With r2SCAN meta-GGA, we obtain for Y8C3N (R-3m) an incompressibility of 68 GPa.

Calculations on Sr2HfO4 (P42/ncm) with r2SCAN meta-GGA yield an incompressibility of 129 GPa.

With r2SCAN meta-GGA, we obtain for Nb4Ca3O12F2 (R-3m) an incompressibility of 135 GPa.

With r2SCAN meta-GGA, we obtain for Cu3Sc2Si (P6_3/mmc) an incompressibility of 125 GPa.

Calculations on SnNi5 (C2/m) with r2SCAN meta-GGA yield an incompressibility of 188 GPa.

With r2SCAN meta-GGA, we obtain for NiTa8C4S8 (P-3m1) an incompressibility of 105 GPa.

With r2SCAN+rVV10, we obtain for SrSeO4 (I41/a) an incompressibility of 82 GPa.

With r2SCAN meta-GGA, we obtain for SnIrSrH2 (P6_3/mmc) an incompressibility of 74 GPa.

With r2SCAN meta-GGA, we obtain for MgZn2BeO4 (Pmn21) an incompressibility of 158 GPa.

Calculations on ThCrN2 (P4/mmm) with r2SCAN meta-GGA yield an incompressibility of 188 GPa.

Calculations on chalcopyrite cadmium tin arsenide with r2SCAN+rVV10 yield an incompressibility of 58 GPa.

Calculations on Ru3NiCe2Si4 (P-4m2) with r2SCAN meta-GGA yield an incompressibility of 134 GPa.